According to PBEsol ΔSCF on r2SCAN+rVV10 geometries, a C atom (in C5CrO5; bonded to O and Cr; C-O 1.15 Å, C-Cr 1.83 Å) of the adsorbed product of the step Cr(CO)6 → Cr(CO)5* + CO on α-cristobalite SiO$_{2}$(101) with 4.9 Q³ silanols/nm² (coverage 0.61 per nm²) (remark: its lab check passed, but had no case like this; the product may have lower forms; less sure, as electrons probably drifted into a level that the hole pulls down) has a C 1s binding energy (referenced to the vacuum level of the adsorbate-free surface, calibrated to one measured line) of 291.98 eV. At the PBEsol ΔSCF on r2SCAN+rVV10 geometries level, a C atom (bonded to 2 H, O and C; C-O 1.46 Å, C-C 1.50 Å) of intact adsorbed Si(OEt)4 on surface-fluorinated ($\bar{1}$11)-oriented monoclinic HfO$_{2}$ (fluorine areal density 18.3 nm⁻²) (coverage 0.76 per nm²) (remark: its lab check passed, but had no case like this; the surface is metastable, as it has a lower form; a bond of the surface opens) shows a C 1s binding energy (referenced to the vacuum level of the adsorbate-free surface, calibrated to one measured line) of 292.80 eV.